Simulation summary

Formula	Space group	Theory	Result
CCeCr2Si2	P4/mmm	DFT (r2SCAN)	magnetic moment at the Ce site 0.34 Bohr magnetons; magnetic moment at the Cr site 1.48 Bohr magnetons; magnetic moment at the Si site -0.07 Bohr magnetons; magnetic moment at the C site -0.21 Bohr magnetons
KLaMnO6W	P2_1	r2SCAN+U	magnitude of the spin contribution to the manganese magnetic moment in the presence of SOC 4.18 Bohr magnetons
C5H6O2S3Se	P2_1/c	r2SCAN+rVV10	calculated E_g^dir 1.94 eV
Cl7K2Nb3O5	C2/c	r2SCAN + SOC	SOC-induced valence-band spin splitting 0.00 meV; valence-band spin-splitting coefficient α 0.00 eV Å; spin splitting of the conduction band 0.00 meV; spin-splitting strength α in the conduction band 0.00 eV Å
K4GaBr7	C2	r2SCAN+rVV10	calculated E_g^dir 3.19 eV
TlNpSnBr6	P-31c	r2SCAN+U	magnitude of e²qQ/h at the Br site 90.3 MHz; max. NQR freq. (Br) 48.1 MHz
RbFe(HPO3)2	P63mc	r2SCAN+U	magnetic moment per atom 0.00 Bohr magnetons per atom
BaF6InMo	P-3	r2SCAN+U	electron effective mass in the ab plane 3.0 mₑ; c-axis electron effective mass 0.32 mₑ
Hf2Pd5Pt5	C2/m	DFT (r2SCAN)	lightness in the CIE L*a*b* color space 80; a* (CIELAB colour) 1; yellowness (b*) 0.00; CIELAB chroma C* 1
MgAu4Zn3	P4/mmm	DFT (r2SCAN)	bulk resistivity times mean free path along the axis where the product is largest 10.2 ×10⁻¹⁶ Ω m²
Ge2IrLa5	Pbam	DFT (r2SCAN)	bulk resistivity times mean free path along the axis where the product is largest 79.2 ×10⁻¹⁶ Ω m²; transport spin polarization -9 %
BaCaIP	R3m	r2SCAN+rVV10	energy separation between the two highest valence bands 0.00 eV
In3PtSc4	P4/mmm	DFT (r2SCAN)	11 component of the elastic stiffness tensor in Voigt notation 112 GPa; 12 component of the elastic stiffness tensor in Voigt notation 65.0 GPa; 13 component of the elastic stiffness tensor in Voigt notation 65.3 GPa; 33 component of the elastic stiffness tensor in Voigt notation 105 GPa; 44 component of the elastic stiffness tensor in Voigt notation 57.3 GPa; 66 component of the elastic stiffness tensor in Voigt notation 49.5 GPa
C22H12N2	P21/c	hybrid DFT (HSE06)	calculated band gap 2.37 eV
AlCoTiV	F-43m	DFT (r2SCAN)	magnetic moment at the Ti site 0.30 Bohr magnetons; magnetic moment at the V site 2.21 Bohr magnetons; magnetic moment at the Co site -0.06 Bohr magnetons
CLa3Tl	Pm-3m	DFT (r2SCAN)	lightness in the CIE L*a*b* color space 76; a* (CIELAB colour) 2; yellowness (b*) 4; CIELAB chroma C* 4